First-principles data

amorphous In-Ga oxide (In:Ga = 3:1), In atom (with a share of the trapped electrons; neighbours O at 2.06, 2.12, 2.18 and 2.38 Å; nearest metal In at 2.71 Å; 3.91 Å from the defect) at interstitial H (charge -1; as a hydroxyl; nearest metals In at 2.4 Å, Ga at 2.6 Å, In at 2.6 Å, In at 2.7 Å and In at 2.8 Å) by DFT (r2SCAN) (remark: such values missed their lab check, which had only other elements; a learned potential made the glass; it may ionize in a larger cell; metals trap two of the electrons, and in HSE06 such forms are almost never as stable as charge +1) → ¹¹⁵In quadrupole coupling C_Q (eQV_zz/h) -247 MHz, quadrupole asymmetry parameter η 0.36
a-In-Ga-O (cation ratio In:Ga = 2:1), In atom (bonded to 5 O; to 6 O without the defect; 3.92 Å from the defect) at an O vacancy holding two H (charge +2; as one H on metal and a hydroxyl; the missing O was bonded to 1 In and 2 Ga; nearest metals Ga at 1.8 Å, Ga at 2.0 Å, In at 2.6 Å, In at 3.3 Å and In at 3.3 Å) by HSE06 on r2SCAN geometries (remark: such values missed their lab check, which had only other elements; a learned potential made the glass; includes a lasting rearrangement of the glass; the sign means little, as η is near 1) → ¹¹⁵In quadrupole coupling C_Q (eQV_zz/h) 100 MHz
amorphous indium gallium zinc oxide with an atomic ratio of In:Ga:Zn = 1:1:4, In atom (bonded to 6 O; 3.56 Å from the defect) at an O vacancy holding one H (charge -1; as H on metal; the missing O was bonded to 1 Ga and 2 Zn; nearest metals Zn at 1.4 Å, Ga at 1.8 Å, Zn at 2.0 Å, Zn at 3.4 Å and In at 3.6 Å) by LAK on r2SCAN geometries (remark: such values missed their lab check, which had only other elements; a learned potential made the glass; it may ionize in a larger cell; metals trap two of the electrons, and in HSE06 such forms are almost never as stable as charge +1) → ¹¹⁵In quadrupole coupling C_Q (eQV_zz/h) -118 MHz
amorphous indium gallium zinc oxide with an atomic ratio of In:Ga:Zn = 4:1:1, In atom (bonded to 6 O; 3.61 Å from the defect) at interstitial H (charge -1; as H on metal; nearest metals Ga at 1.6 Å, In at 2.8 Å, In at 3.1 Å, In at 3.3 Å and Ga at 3.3 Å) by HSE06 on r2SCAN geometries (remark: such values missed their lab check, which had only other elements; a learned potential made the glass; usually not the lowest form at this charge) → ¹¹⁵In quadrupole coupling C_Q (eQV_zz/h) 152 MHz
amorphous In-Ga-Zn oxide (In:Ga:Zn = 2:1:3), In atom (bonded to 7 O; to 6 O without the defect; 3.88 Å from the defect) at an O vacancy (charge +2; the missing O was bonded to 3 In and 1 Zn; nearest metals In at 2.1 Å, In at 2.4 Å, In at 2.7 Å, Zn at 2.8 Å and Zn at 3.4 Å) by DFT (r2SCAN) (remark: such values missed their lab check, which had only other elements; a learned potential made the glass; includes a lasting rearrangement of the glass) → ¹¹⁵In quadrupole coupling C_Q (eQV_zz/h) -181 MHz, quadrupole asymmetry parameter η 0.89
amorphous In-Zn oxide (In:Zn = 5:1), In atom (bonded to 5 O; to 6 O without the defect; 2.15 Å from the defect) at an O vacancy (charge 0; the missing O was bonded to 3 In and 1 Zn; nearest metals In at 2.0 Å, In at 2.2 Å, In at 2.5 Å, Zn at 3.3 Å and In at 3.5 Å) by LAK on r2SCAN geometries (remark: such values missed their lab check, which had only other elements; a learned potential made the glass; it may ionize in a larger cell) → ¹¹⁵In quadrupole coupling C_Q (eQV_zz/h) -214 MHz
amorphous indium gallium zinc oxide with an atomic ratio of In:Ga:Zn = 2:3:1, In atom (bonded to 6 O; to 5 O without the defect; 3.12 Å from the defect) at interstitial H (charge -1; as a hydroxyl; nearest metals Ga at 2.3 Å, Zn at 2.5 Å, In at 2.6 Å, Ga at 3.1 Å and In at 3.1 Å) by HSE06 on r2SCAN geometries (remark: such values missed their lab check, which had only other elements; a learned potential made the glass; metals trap two of the electrons, and in HSE06 such forms are almost never as stable as charge +1; includes a lasting rearrangement of the glass; the sign means little, as η is near 1) → ¹¹⁵In quadrupole coupling C_Q (eQV_zz/h) 195 MHz
amorphous indium gallium zinc oxide with an atomic ratio of In:Ga:Zn = 3:1:1, In atom (bonded to 6 O at 2.07 to 2.32 Å), defect-free, quenched sample 7 by HSE06 on r2SCAN geometries (remark: such values missed their lab check, which had only other elements; a learned potential made the glass) → ¹¹⁵In quadrupole coupling C_Q (eQV_zz/h) -206 MHz
In2O3 in the amorphous phase, In atom (bonded to 6 O at 2.12 to 2.28 Å), defect-free, quenched sample 7 by DFT (r2SCAN) (remark: such values missed their lab check, which had only other elements; a learned potential made the glass) → ¹¹⁵In quadrupole coupling C_Q (eQV_zz/h) 199 MHz, quadrupole asymmetry parameter η 0.61
amorphous In-Ga-Zn oxide (In:Ga:Zn = 2:1:1), In atom (bonded to 4 O and 1 H; to 6 O without the defect; 1.85 Å from the defect) at an O vacancy holding one H (charge -1; as H on metal; the missing O was bonded to 3 In and 1 Zn; nearest metals Zn at 1.7 Å, In at 1.9 Å, In at 2.0 Å, In at 2.4 Å and Ga at 3.7 Å) by HSE06 on r2SCAN geometries (remark: such values missed their lab check, which had only other elements; a learned potential made the glass; it may ionize in a larger cell; metals trap two of the electrons, and in HSE06 such forms are almost never as stable as charge +1) → ¹¹⁵In quadrupole coupling C_Q (eQV_zz/h) -108 MHz
amorphous indium gallium zinc oxide with an atomic ratio of In:Ga:Zn = 3:1:2, In atom (bonded to 6 O; 3.60 Å from the defect) at interstitial H (charge -1; as H on metal; nearest metals Zn at 1.7 Å, In at 1.8 Å, In at 2.8 Å, In at 2.8 Å and Ga at 3.4 Å) by LAK on r2SCAN geometries (remark: such values missed their lab check, which had only other elements; a learned potential made the glass; usually not the lowest form at this charge; the sign means little, as η is near 1) → ¹¹⁵In quadrupole coupling C_Q (eQV_zz/h) -189 MHz
amorphous In-Zn oxide (In:Zn = 2:1), In atom (bonded to 5 O; 3.59 Å from the defect) at an O vacancy (charge +2; the missing O was bonded to 3 In and 1 Zn; nearest metals In at 2.3 Å, In at 2.5 Å, In at 2.6 Å, In at 2.8 Å and Zn at 2.9 Å) by HSE06 on r2SCAN geometries (remark: such values missed their lab check, which had only other elements; a learned potential made the glass; includes a lasting rearrangement of the glass; the sign means little, as η is near 1) → ¹¹⁵In quadrupole coupling C_Q (eQV_zz/h) 172 MHz